DFT results

When Y$_{2}$CrO$_{6}$ (space group P$\bar{1}$) is calculated with r2SCAN, the cell volume per atom is 12.6 Å³ per atom.